First-principles data

compound & case & functional & remark & average out-of-plane polar displacement of cations relative to anions in the bulk [Å] \\
\hline
(0001)-oriented wurtzite AlN between shorted (111)-oriented platinum electrodes & 8 cation planes thick, fcc Pt strained to fit the film, abrupt single-domain model, with 1/3 H added for each outermost cation at its top interface, polarized toward the top interface & r2SCAN+rVV10 & not checked against measurements & 0.59 \\
shorted PbZr$_{0.5}$Ti$_{0.5}$O$_{3}$-based FeCAP (P4mm phase, (001) orientation) with V(001) electrodes & 16 cation planes thick, ending in (Zr,Ti)O2 below and PbO above, ordered alloy, bcc V strained to fit the film, single domain, polarized away from the top interface & r2SCAN+rVV10 & not checked against measurements & 0.42 \\
a shorted capacitor of wurtzite Ga0.67Sc0.33N (0001) between Mo(110) electrodes & 8 cation planes thick, ordered alloy with zigzag chains of the rarer cation, bcc Mo strained to fit the film, single domain & r2SCAN+rVV10 & not checked against measurements & 0.58 \\
ferroelectric orthorhombic (Pca2_1) Hf$_{0.5}$Zr$_{0.5}$O$_{2}$(111) sandwiched between short-circuited Pt(111) electrodes & 6 cation planes thick, ordered alloy, fcc Pt strained to fit the film, abrupt single-domain model, polarization counted from cubic fluorite, with Si in place of all the outermost cations at its top interface, polarized toward the top interface & r2SCAN+rVV10 & not checked against measurements & 0.17 \\